1. hydroxylated wurtzite ZnO(0001) (5.6 bridging OH/nm²), surface Zn atom (bonded to 3 O, and to N of the adsorbate; 1.1 Å below the adsorbate-free surface's top heavy atom) beside the adsorbed product of the step O-H* + Ga(NMe2)3 → O-Ga(NMe2)2* + HNMe2, surface coverage 0.92 nm⁻²: r²SCAN ΔSCF on r²SCAN+rVV10 geometries (remark: its lab check passed, but had no case like this; the slab has an unscreened polarization field; the slab's own field lowers the top's lines by roughly 0.2 eV against the substrate's; its calibration, in a metal, may not carry over; the product may have lower forms; less sure, as electrons probably drifted into a level that the hole pulls down) BE(Zn 2p3/2) relative to E_vac of the surface prior to adsorption (single-line experimental calibration) 1024.31 eV
2. AlN, (S_N–S_N) defect complex, charge -1, spin 1/2, about Cs symmetry, nucleus: N with 4 Al at 1.83 to 1.89 Å, 1.89 Å from the atom with the most spin, mean of 2 alike: PBEsol on HSE06 geometries ¹⁴N isotropic hyperfine coupling constant 36.0 MHz, axial part b of the ¹⁴N hyperfine interaction (A∥ = a_iso + 2b) 1.62 MHz, ¹⁴N NQCC -0.57 MHz, local spin population from Voronoi analysis 0.049 electrons
3. fourth intermediate in the aqueous cleavage of the Si-N bond of Si(OSiH3)(NH2)2-NHSiH3 (a cluster model of silicon oxynitride) by H2F3⁻, 3 further explicit waters, etchant at 1 mol/L, associative path; at this point: adduct: ωB97M-V/SMD//B3LYP-D4 bond order (Wiberg) of the Si–N linkage to the departing fragment 0.48, central Si atomic charge (IAO) 1.84 e, IAO-derived partial atomic charge on the N being displaced -0.97 e
4. a Ge dangling bond (backed by two Si and one Ge) with N in place of the Ge near the interface of SiO2 on relaxed Si0.25Ge0.75(001), 1.4 Å into the Si0.25Ge0.75 from interface 1: TASK (remark: one site in one model; shallow levels aren't counted) stable charge state at the VBM of Si₀.₂₅Ge₀.₇₅ 0.00 e, favored charge state under n-type-limit conditions, EF = EC of Si₀.₂₅Ge₀.₇₅ -1 e
5. gaseous Ir(O2CH), name: (formato)iridium: binary-encounter-Bethe (BEB) theory on G0W0 levels//ωB97X-D3(BJ) (remark: not checked against measurements; a ground state's spin is unsure) ⟨σ_ion v⟩ for Maxwellian electrons at kT_e = 2 eV 7.1e-16 m³/s, ⟨σ_ion v⟩ for Maxwellian electrons at kT_e = 3 eV 4.5e-15 m³/s, ⟨σ_ion v⟩ for Maxwellian electrons at kT_e = 5 eV 2.3e-14 m³/s, ⟨σ_ion v⟩ for Maxwellian electrons at kT_e = 10 eV 1e-13 m³/s
6. an extra Sr atom in porous organosilicate glass (SiCOH) with two methyl groups to three Si, charge +2, mean over cells: r2SCAN meta-GGA (remark: the glass is a bond-switching model) Bader charge of Sr in the initial-state minimum before the hop 1.70 e, net spin moment at the start of migration 0.0 μ_B, Sr nearest-neighbor distance before migration 2.55 Å, E_strain of the glass (initial state of migration) 1.63 eV
7. In-Ga-Zn oxide (amorphous, 4:1:1 metal atomic ratio), O atom (bonded to 3 In; 2.76 Å from the defect) at an O vacancy (charge +2; the missing O was bonded to 4 In; nearest metals In at 2.2 Å, In at 2.4 Å, In at 2.5 Å, In at 2.7 Å and In at 3.6 Å): HSE06 on r²SCAN geometries (remark: such values missed their lab check; a learned potential made the glass) C_Q(¹⁷O) 4.23 MHz
8. Pt_Si + H near the Si₄O₅N₂/Si(001) interface, 3.4 Å deep in Si, measured from interface 1: HSE06 hybrid DFT (remark: one site in one model) net spin magnetic moment in charge state -2 1 μ_B, max. Hirshfeld spin per atom (Pt, q = -2) 0.26 μ_B
9. free-standing (100) slab of polar orthorhombic (Pca21) HfO₂ with 6 cation layers, polar c direction, nothing adsorbed, each 51 Å² 1×2 cell with 1 O vacancy and 2 Dy in place of Hf, Dy in the top cation plane: r²SCAN+rVV10 (remark: not checked against measurements; the doped film is only metastable) solution energy per Dy, taking up bixbyite Dy₂O₃ and giving off monoclinic HfO₂ 0.078 eV per Dy, change in E_vac(dopant side) − E_vac(far side) due to doping -1.06 eV
10. Mo(110) (clean), band of the twist of CH2 bonded to C and Ru (mixed with the rock of CH2 bonded to C and Ru; the lower in wavenumber of 2 such; one mode per cell) at the reacting site after the step Ru(dmbd)(CO)3 → Ru(dmbd)(CO)2* + CO* (dmbd = 2,3-dimethylbutadiene), slab model with a cell area of 1.1 nm²: rev-vdW-DF2 (remark: such values missed their lab check in r2SCAN+rVV10; the product may have lower forms) harmonic frequency 727 cm^-1
11. non-crystalline In-Ga oxide of metal composition In:Ga = 3:1, O atom (neighbours Ga at 1.98 Å (which has 5 O), In at 2.19 Å (4 O), In at 2.26 Å (6 O), In at 2.30 Å (5 O); 2.63 Å from the defect) at an O vacancy holding one H (charge +1; as H on metal; the missing O was bonded to 3 In and 1 Ga; nearest metals In at 2.1 Å, In at 2.1 Å, Ga at 2.4 Å, In at 2.6 Å and In at 3.6 Å): r2SCAN meta-GGA (remark: such values missed their lab check; a learned potential made the glass) C_Q(¹⁷O) -1.47 MHz, EFG asymmetry parameter η 0.51
12. F–Si(100)(2×1) with one Si–F bond per dimer atom, C atom (in C2H6N; bonded to 3 H and N; one of 2 alike) of reacted HfCp(NMe2)3 (split into C9H17FHfN2 (with F from the slab, with no bond to the surface) and C2H6N (on Si)), surface coverage 0.85 nm⁻²: r²SCAN+rVV10 (remark: other products may be lower) d_min(C–H) 1.09 Å, distance from C to its farthest bonded H neighbor 1.10 Å, bonded C–N distance 1.46 Å, Δz above the uppermost heavy atom of the adsorbate-free surface 1.2 Å
13. reaction Ta((CH3)3CN)(HN(CH3)2)(N(CH3)2)2(NH)* → Ta((CH3)3CN)(N(CH3)2)2(NH)* + HN(CH3)2* on N-terminated ε-TaN(10-11): rev-vdW-DF2 (remark: this method missed its lab check; only an estimate, as no saddle converged) activation energy from the adsorbed reactant 0.61 eV
14. adsorbed Rh(acac)(CO)₂ → adsorbed Rh(CO)₂ + adsorbed acac on Rh(211) pre-covered by NH at 7.9 nm⁻², 1.78 nm² cell, acac: acetylacetonate: harmonic transition-state theory on RPBE//rev-vdW-DF2 (remark: DFT didn't follow the whole path; may be too fast, as any rise to the separated fragments isn't counted) decadic logarithm of the forward rate coefficient in s⁻¹ at 200 °C 1.0, decadic logarithm of the forward rate coefficient in s⁻¹ at 300 °C 3.3, decadic logarithm of the forward rate coefficient in s⁻¹ at 400 °C 5.0, log10 of the reactive sticking coefficient at 300 °C, neglecting site blocking by the layer -15.8
15. GaSb (F-43m) with Mg on 6.25% of the Ga sites (1.1×10²¹ cm⁻³), periodic array of neutral dopants, at the undoped r2SCAN+rVV10 lattice, no spin-orbit coupling: LAK on r²SCAN geometries (remark: not checked against measurements) free-hole-to-acceptor ratio p/NA 1
16. adsorbed tungsten cluster of 4 atoms on clean monoclinic WO₃(001), putative global minimum, unreacted with the surface: rev-vdW-DF2 (remark: the same calculation in r2SCAN+rVV10 missed its lab check; may include a change of the surface itself; an atom lies within the surface; includes a change of depth between the clusters; rests on an intact structure that is metastable against reacting with the surface) energy required to break up into separate 2- and 2-atom clusters on the surface 0.31 eV
17. β-Si₃N₄(0001) with 6.0 NH₂/nm² and 6.0 NH/nm², band of the twist of CH2 bonded to two C (the higher in wavenumber of 2 such; one mode per cell) at the reacting site after the step Ru(chd)(CO)3 → Ru(chd)(CO)2* + CO (chd = 1,3-cyclohexadiene), slab model with a cell area of 1.5 nm²: DFT (PBEsol) (remark: not checked against measurements; the product may have lower forms) surface-normal component of the infrared intensity per cell 0.0 km/mol
18. dissociation of adsorbed SiH₂Cl₂ into adsorbed SiH₂Cl and Cl on the Si-terminated C54-TiSi₂(111) surface precovered with 10.3 CH₃/nm², periodic surface cell of 1.36 square nanometres: r²SCAN+rVV10//rev-vdW-DF2 (remark: the same calculation in rev-vdW-DF2 missed its lab check on clean surfaces' barriers; the surface itself rearranges; the layer rearranges into a higher form than its reference, and a lower one may exist; an adsorbed state may be short-lived; the layer has a lower arrangement that the search missed; the layer rearranges into a lower form than its reference; may include a further rebuilding of the surface; the barrier may be too low, as DFT didn't follow the whole path) transition-state energy relative to the separately adsorbed products 1.50 eV
19. MgCp2 adsorbed on fluorinated rutile TiO2(110), with 5.2 terminal F and 5.2 bridging F per nm², molecular adsorption, coverage 0.87 nm⁻²: rev-vdW-DF2//r²SCAN+rVV10 (remark: not checked against measurements; partly dissociated, with a bond stretched by over 18%; the gap nearly closes, so it's sensitive to the cell and method; depends on the slab's thickness; the surface is metastable, as it has a lower form) adsorption energy (negative if bound) -1.57 eV
20. In-Ga-Zn oxide (amorphous, 1:4:1 metal atomic ratio), O atom (bonded to 1 In and 2 Ga at 1.87 to 2.06 Å), no defects, quench #4: LAK on r²SCAN geometries (remark: such values missed their lab check; a learned potential made the glass) C_Q(¹⁷O) 3.73 MHz
21. ligand-exchange intermediate for WH₃(O)Cl(g) + BH₃(g) → WH₄(O)(g) + BH₂Cl(g), singlet state, old and new bonds both present: ωB97X-D3(BJ) boron–chlorine distance for the bond that the reaction forms 1.92 Å, boron-chlorine bond order from Mayer analysis for the bond that the reaction forms 0.82
22. HfO₂ (amorphous, 6.7 surface OH per nm²), O atom (bonded to C and Ti) of intact adsorbed Ti(OMe)4, surface coverage 0.84 nm⁻²: r²SCAN on r²SCAN+rVV10 geometries (remark: one small patch, and a learned potential made the glass; a bond of the surface opens) ground-state q_Bader(O) -1.12 e, Bader charge on O in the core-hole state, including the charge of the hole -0.68 e, adsorbate Bader electron gain in the core-hole state (overstates charge transfer) 0.26
23. hydroxylated α-Al2O3(0001), with 15.3 bridging OH per nm², O atom (bonded to C and Ti; accepting an H bond from O; one of 4 alike) of intact adsorbed Ti(OEt)4, coverage 0.73 per nm²: PBEsol ΔSCF on r²SCAN+rVV10 geometries (remark: not checked against measurements) core-level O 1s binding-energy shift (relative to O bonded to C and Ti in gaseous Ti(OEt)4) -0.68 eV
24. rutile SnO2 (P42/mnm), Zn on Sn's site next to interstitial H, charge -1, C1 symmetry, atom: the defect's H, with 1 O as neighbours: r2SCAN meta-GGA highest single-atom vibrational wavenumber with all other atoms frozen 3309 cm^-1, Einstein-oscillator wavenumber ν̃_E for one atom vibrating along its second-stiffest axis in an otherwise rigid lattice 1085 cm^-1, Einstein wavenumber along the softest principal axis (all other atoms fixed) 698 cm^-1